Calculated properties

With DFT-r2SCAN, we obtain for the V-Fe-Ru compound V5Fe4Ru [No. 123] a magnetization M of 0.3 Bohr magnetons per atom.
Calculations on Cu2PaF8 [Fmm2] with r2SCAN+U yield a magnetization M of 0.1 Bohr magnetons per atom.
Calculations on the rubidium gadolinium iodide Rb3GdI6 [No. 5] with r2SCAN+rVV10 yield a magnetization M of 0.7 Bohr magnetons per atom.
Calculations on Ag5SF4 [No. 87] with DFT-r2SCAN yield a magnetization M of 0.0 Bohr magnetons per atom.
Calculations on the Zr-Co-Pt compound ZrCoPt2 [No. 139] with DFT-r2SCAN yield a magnetization M of 0.4 Bohr magnetons per atom.
Calculations on U(PO4)F2 [No. 59] with r2SCAN+rVV10 yield a magnetization M of 0.0 Bohr magnetons per atom.
Calculations on the magnesium chromium iodide Mg3CrI8 [No. 12] with r2SCAN+U+rVV10 yield a magnetization M of 0.3 Bohr magnetons per atom.
Calculations on Ni2HTeO6 [No. 1] with r2SCAN+U yield a magnetization M of 0.0 Bohr magnetons per atom.
With DFT-r2SCAN, we obtain for Rb5CdF8 [I-4] a magnetization M of 0.1 Bohr magnetons per atom.
Calculations on Ni2Pt8Zn [C2/m] with DFT-r2SCAN yield a magnetization M of 0.3 Bohr magnetons per atom.
With DFT-r2SCAN, we obtain for the lead aluminum iridium oxide PbAlIrO6 [No. 163] a magnetization M of 0.0 Bohr magnetons per atom.
Calculations on Sr2V3O8(OH) [No. 11] with r2SCAN+U yield a magnetization M of 0.0 Bohr magnetons per atom.
Calculations on ScNb2Mn9 [C2/m] with DFT-r2SCAN yield a magnetization M of 0.0 Bohr magnetons per atom.
With r2SCAN+U, we obtain for Cd3NpO6 [R-3] a magnetization M of 0.0 Bohr magnetons per atom.
With r2SCAN+U, we obtain for RbCe2Br6 [C2/c] a magnetization M of 0.3 Bohr magnetons per atom.
Calculations on Sc8Zr4In [C2/m] with DFT-r2SCAN yield a magnetization M of 0.1 Bohr magnetons per atom.